{"compound": "gaseous OsS⁻", "system": "quartet, anion of: osmium monosulfide", "method": "ωB97M-V//ωB97X-D3(BJ)", "quartet-to-sextet electronic energy change [eV]": 0.28}
{"compound": "interstitial N at the metastable form of the coincidence interface of C54 TiSi2(001) with N-terminated TiN(111)", "system": "one solute atom per 1.38 nm², matched at 7:19 surface cells, rotated by 4.2°, TiN strained by -3.1% and -3.6%, with a the shortest axis and c the longest", "method": "RPBE", "remark": "the same calculation in r2SCAN missed its lab check; an idealized interface, with no sites tried inside the TiN; the clean interface may be only metastable; the fracture surfaces are metastable; the host has moments that may be an artifact; the conductor would break within itself first", "Rice-Wang change in work of separation per solute atom, solute on the TiSi2 fracture surface (negative if embrittling) [eV]": -2.67}
{"compound": "aminated m-HfO2(001) (3.8 μ-NH2 and 3.8 μ-OH per nm²)", "system": "reaction NH2* + aniline → NHPh* + NH3, 1.06 nm² supercell, gas pressure 10 Pa", "method": "transition-state theory on HSE06-D3(BJ)//r²SCAN+rVV10", "remark": "r2SCAN+rVV10 missed its lab check on sticking probabilities; the slab has a lower form", "log₁₀ of the net reaction rate per surface site (s⁻¹) at 150 °C, side reactions ignored": 1.6, "log₁₀ of the net reaction rate per surface site (s⁻¹) at 250 °C, side reactions ignored": 1.2, "log₁₀ of the net reaction rate per surface site (s⁻¹) at 350 °C, side reactions ignored": 0.9, "log₁₀ of the net reaction rate per surface site (s⁻¹) at 450 °C, side reactions ignored": 0.7}
{"compound": "SiO2 on Si(001) under 1.5% biaxial compression", "system": "Si dangling bond (backed by three Si, a model of the Pb1 centre) near the interface, 1.0 Å into the Si from interface 1", "method": "HSE06", "remark": "one site in one model; this method missed its lab check", "a_iso (29Si, atom with the most spin, q = 0) [MHz]": -337.5}
{"compound": "C replacing B next to a vacant N site in a free-standing h-BN monolayer", "method": "r²SCAN+rVV10", "remark": "not checked against measurements", "E_b (neutral defects, isolated defects minus complex) [eV]": 2.03}
{"compound": "wurtzite-type Al0.75Sc0.25N containing Zr at 6.25% of cation sites and charge-balancing cation vacancies at 2.08% of cation sites", "system": "(0001) layer biaxially strained by +2%, one quasi-random Al32Sc12Zr3N48 structure, one polar domain", "method": "r2SCAN", "remark": "the same calculation in r2SCAN+rVV10 missed its lab check; functionals disagree widely", "d33,eff of a clamped film along the film normal [pm/V]": 17.53}
{"compound": "gas-phase ion-pair formation e⁻ + MgMe(NH2) → Mg(NH2)⁺ + CH3⁻ + e⁻", "method": "r²SCAN-D4//ωB97X-D3(BJ)", "remark": "not checked against measurements", "0 K thermochemical threshold energy [eV]": 9.78}
{"compound": "ZnO in the layered hexagonal phase, with the layers constrained to be flat", "system": "epitaxially strained to the (0001) plane of the wurtzite phase at -2% biaxial strain", "method": "r²SCAN+rVV10", "remark": "not checked against measurements", "ΔE relative to the wurtzite film [meV per formula unit]": 385.1}
{"compound": "the second intermediate in the aqueous cleavage of the Si-O bond of Si(CH3)(OH)2-OSi(OH)3 (a cluster model of a low-k organosilicate) by HF2⁻", "system": "3 further explicit waters, etchant at 1 mol/L, associative path; at this point: adduct", "method": "ωB97M-V/SMD//B3LYP-D4", "WBI of the Si–O bond to the leaving group": 0.32, "IAO charge on the central Si atom [e]": 1.84, "intrinsic atomic orbital (IAO) charge of the departing oxygen [e]": -0.88, "WBI(Si–F, new bond)": 0.51}
{"compound": "polar orthorhombic (Pca21) HfO2 with Er on 12.5% of the cation sites and compensating vacancies on 3.12% of the O sites", "system": "all stresses relaxed to zero, one SQS model Hf28Er4O62, homogeneous (not domain-wall) switching with polar and spacer layers swapped", "method": "HSE06 on r²SCAN+rVV10 geometries", "remark": "not checked against measurements", "activation barrier for ferroelectric switching [meV per formula unit]": 46.9}
{"compound": "gas-phase reaction NbCl5(NMe3) → NbCl5 + NMe3", "method": "r²SCAN-D4//PBE0-D3(BJ)", "remark": "not checked against measurements", "bond dissociation energy at 298 K (as an enthalpy) [kJ mol⁻¹]": 82.8}
{"compound": "V_O filled by one H in low-density amorphous InGaZnO4 (mass density 5.53 g/cm³)", "system": "mean value over the sites", "method": "DD-PBE0", "remark": "a learned potential made the glass; not checked against measurements", "reaction energy per H atom for vacancy filling by H2 gas (negative if favourable), vacancy charge 0 empty and +1 filled, E_F at the conduction band minimum [eV]": 0.21, "reaction energy per H atom for vacancy filling by H2 gas (negative if favourable), vacancy charge +2 empty and +1 filled, E_F at the conduction band minimum [eV]": -1.11}
{"compound": "bare GaN(11-20)", "system": "reaction InCH3(g) → InCH3* (adsorption of a growth species), 1.14 nm² supercell", "method": "ωB97M-V//r²SCAN+rVV10", "remark": "not checked against measurements; includes a rearrangement of the surface", "adsorption energy E(surface + adsorbate) − E(surface) − E(free adsorbate) [eV]": -2.32}
{"compound": "gaseous BH2Ph", "system": "name: phenylborane", "method": "ωB97X-D3(BJ)", "q_Hirshfeld(B) [e]": 0.15, "Hirshfeld charge on each terminal H atom bonded to the central B [e]": -0.07, "Hirshfeld charge on the phenyl ligand [e]": -0.01}
{"compound": "non-crystalline In–Ga–Zn oxide with [In]:[Ga]:[Zn] = 3:1:1", "system": "In atom (bonded to 5 O; 2.19 Å from the defect) at an O vacancy (charge +2; the missing O was bonded to 2 In and 1 Ga; nearest metals Ga at 1.9 Å, In at 2.2 Å, In at 2.2 Å, In at 3.4 Å and In at 3.8 Å)", "method": "r2SCAN", "remark": "not checked against measurements; a learned potential made the glass; includes a lasting rearrangement of the glass; without the cell's charged background, about 0.2 eV higher per unit of positive charge; with the core hole its sign may differ", "ΔE_B(In 1s, initial state) with respect to the pristine-film In average [eV]": 0.68, "initial-state In 1s core-level shift (CLS) from the same atom's binding energy in the pristine structure [eV]": 0.23}
{"compound": "the reaction BHOC(CH3)(CHC(CH3)(O))* → BOC(CH3)(CHC(CH3)(O))* + H* on Ru(0001)", "method": "harmonic transition-state theory on rev-vdW-DF2", "remark": "this method missed its lab check on barriers", "log10 k_f(200 °C) in s⁻¹": 10.1, "log10 k_f(300 °C) in s⁻¹": 10.6, "log10 k_f(400 °C) in s⁻¹": 11.0, "log10(k_rev/s⁻¹) at 300 °C, per site at unit coverages": 10.3}
{"compound": "CuF⁺ formation from gas-phase CuHF (e⁻ + CuHF → CuF⁺ + H + 2e⁻)", "method": "CCSD(T)//ωB97X-D3(BJ)", "remark": "not checked against measurements", "0 K thermochemical threshold energy [eV]": 12.35}
{"compound": "free-standing ZrO2 slab (parent phase: polar orthorhombic Pca21, orientation: (111), cation layers: 5)", "system": "P ∥ c, 1 HCl(ads) per face, 46 Å² cell", "method": "r²SCAN+rVV10", "remark": "not checked against measurements; it may have no barrier to the lower form; sensitive to the arrangement of H; only metastable; the k-mesh can miss a band edge", "electron affinity χ of the positively poled surface, referenced to the bulk conduction band minimum [eV]": 2.05, "electron affinity χ of the negatively poled surface, referenced to the bulk conduction band minimum [eV]": 4.56}
{"compound": "reaction H2* + Cl* → HCl* + H* on Ir(111) precovered with 5.8 I per nm²", "system": "supercell area of 1.03 nm²", "method": "rev-vdW-DF2", "remark": "this method missed its lab check on clean surfaces' barriers; it binds differently on the clean surface; the clean surface's value is doubtful", "transition-state energy relative to that on the clean surface, both referenced to the gas phase [eV]": 0.44}
{"compound": "ZB GaN containing 12.5% magnesium and 12.5% zirconium (cation basis)", "system": "σ = 0, single SQS configuration, Ga36Mg6Zr6N48", "method": "r²SCAN+rVV10", "remark": "not checked against measurements", "ΔE relative to wurtzite [meV per formula unit]": 19.6}
{"compound": "OH-terminated amorphous Al2O3 (7.2 OH nm⁻²)", "system": "full inhibitor layer of HCOOH (bound by HCOOH + OH* → CHO2* + H2O), 4.5 molecules per nm² in a 1.11 nm² surface cell", "method": "r²SCAN+rVV10", "remark": "this method missed its lab check on layers' densities and losses; one patch of a glass that a learned potential made; sensitive to the site; the slab has a lower form", "reaction energy per molecule, averaged over the layer [eV]": -0.40, "ΔE_rxn for re-adsorbing the most weakly bound molecule [eV]": -0.07}
{"compound": "decomposition CHNH* → HCN* + H* over MnP-structured RhSi (011), Si termination, axes b < a < c", "method": "harmonic transition-state theory on RPBE//rev-vdW-DF2", "log10 k_f(200 °C) in s⁻¹": -0.8, "log10 k_f(300 °C) in s⁻¹": 1.6, "log10 k_f(400 °C) in s⁻¹": 3.3, "log10(k_rev/s⁻¹) at 300 °C, per site at unit coverages": 4.6}
{"compound": "transition state in the aqueous cleavage of the Si-N bond of Si(OH)2-NH in the ring Si(OH)2NH(SiH2NH)2 (a cluster model of silicon nitride) by water", "system": "3 further explicit waters, in pure water, direct path with no adduct; at this point: Si-O forms, Si-N breaks and 3 H transfers", "method": "ωB97M-V/SMD//B3LYP-D4", "WBI of the Si–N bond to the leaving group": 0.18, "IAO charge on the central Si atom [e]": 1.81, "intrinsic atomic orbital (IAO) charge of the departing nitrogen [e]": -0.98, "bond order (Wiberg) of the nascent Si–O bond": 0.42}
{"compound": "the gas-phase dissociation GeOF⁻ → GeO + F⁻", "method": "ωB97M-V//ωB97X-D3(BJ)", "remark": "not checked against measurements", "dissociation energy D_0 [eV]": 2.58}